Formula; Symmetry; Case; measured; Functional; Result
KNa2BP2; I4/mmm; -; -; HSE; calculated Eg 2.47 eV
Li3BiS3 (lithium bismuth sulfide); R3c, no. 161; -; -; r²SCAN; cell volume per atom 20.0 Å^3/atom
Cr7V5O24 (chromium vanadium oxide); P1, no. 1; -; -; r2SCAN+U; cell volume per atom 9.8 Å^3/atom
rutile TiO2; P4_2/mnm, no. 136; -; density = 4.24 g/cm³ (rutile, specific gravity of mineral), cohesive energy = 458 kcal/mol (rutile); r²SCAN; "mass density 4.25 g cm⁻³; energy above the lowest-energy combination of other phases 14 meV per atom; E_coh per atom 6.77 eV/atom"
NaLaS2 (sodium lanthanum sulfide); I4_1/amd, no. 141; -; -; the Bethe-Salpeter equation (on r2SCAN's bands); Bethe-Salpeter binding energy Eb of the first singlet exciton 0.255 eV
Rb2ThUO6 (rubidium thorium uranium oxide); P4/mmm, no. 123; -; -; r²SCAN; formation energy per atom -3.13 eV/atom
HfB (hafnium boride); C2/m, no. 12; -; -; GGA-PBE; magnetic moment per atom 0.00 μB/atom
MnV5O6 (manganese vanadium oxide); P-3m1, no. 164; -; -; r2SCAN+U; magnetic moment per atom 0.17 μB/atom
Ba2FeNbO6 (barium iron niobium oxide); Fm-3m, no. 225; -; -; r2SCAN+U; "maximum local moment m_max 4.04 μ_B; magnetization 0.00 T; ferromagnetic stabilization energy relative to the lowest competing magnetic order -24 meV per magnetic atom"
intermetallic Hf3Sn; Pm-3n, no. 223; -; -; r²SCAN; "mass density 12.58 g cm⁻³; energy above the lowest-energy combination of other phases 50 meV per atom; E_coh per atom 5.83 eV/atom; electronic density of states at the Fermi level N(EF) 1.17 per eV per atom"
SnClF; Pnma; -; -; HSE; calculated Eg 4.26 eV
FeO2 (iron oxide); P-31m, no. 162; -; -; r2SCAN+U; formation energy per atom -1.10 eV/atom
FeMoCl6; Cc; transition: Curie; -; PBE+U linear response, mean field; TC^MFA (linear response) 269 K
intermetallic Ba2Cd; I4/mmm, no. 139; -; -; GGA-PBE; formation energy per atom -0.24 eV/atom
KAgF2; P4/mmm; -; -; HSE; calculated minimum direct band gap 5.16 eV
MnNi6BeTe (manganese nickel beryllium telluride); Amm2, no. 38; -; -; r2SCAN+rVV10; "mass density 7.92 g cm⁻³; energy above the lowest-energy combination of other phases 58 meV per atom; E_coh per atom 4.55 eV/atom; electronic density of states at the Fermi level N(EF) 0.68 per eV per atom"
Rb2Mn3F12; C2/m; -; -; GGA-PBE; magnetic moment per atom 0.65 μB/atom
Cs2CrVF6 (cesium chromium vanadium fluoride); I4/mmm, no. 139; -; -; r²SCAN; magnetic moment per atom 0.00 μB/atom
clinopyroxene MgGeO3; -; -; MgGeO3 (ilmenite, R-3): density = 4.97 g/cm³; r²SCAN; "mass density 4.43 g cm⁻³; energy above the lowest-energy combination of other phases -8 meV per atom; E_coh per atom 5.17 eV/atom"
Li2SiP2; Cc, no. 9; -; -; HSE; cell volume per atom 17.1 Å^3/atom
NaHSO4·H2O; Cc; -; -; DD-r2SCANH; calculated Eg 10.61 eV
Rb2LiCoF6 (rubidium lithium cobalt fluoride); R-3m, no. 166; -; -; r2SCAN+U; formation energy per atom -2.79 eV/atom
CrF3 (chromium fluoride); Imma, no. 74; -; -; r2SCAN+U; "largest altermagnetic band splitting 0.08 eV; mean altermagnetic band splitting 0.013 eV; altermagnetic (AM) stabilisation energy ΔE = min(E_non-AM) − min(EAM) 1.9 meV per magnetic atom"
FeSb (iron antimonide); Pnma, no. 62; no spin; -; r²SCAN; cell volume per atom 16.6 Å^3/atom
K2TiF6 (potassium titanium fluoride); P-3m1, no. 164; -; -; GGA-PBE; formation energy per atom -3.26 eV/atom
intermetallic Na5Hg2; C2/c, no. 15; -; -; GGA-PBE; magnetic moment per atom 0.00 μB/atom
LiMg2AgC6 (lithium magnesium silver carbide); P-1, no. 2; -; -; r²SCAN; calculated Eg 3.04 eV
WCl4; Cmmm; -; -; r²SCAN; cell volume per atom 25.5 Å^3/atom
PtRh2O4 (platinum rhodium oxide); Pm, no. 6; -; -; r²SCAN; formation energy per atom -0.73 eV/atom
intermetallic Mn2NbSn; F-43m, no. 216; -; -; r²SCAN; cell volume per atom 17.4 Å^3/atom
LiLuW2O8 (lithium lutetium tungsten oxide); P2/c, no. 13; -; -; r2SCANh; calculated Eg 4.81 eV
BaGeCl6; P6_3/m, no. 176; -; -; r2SCAN+rVV10; "mass density 3.23 g cm⁻³; energy above the lowest-energy combination of other phases 166 meV per atom; E_coh per atom 3.46 eV/atom"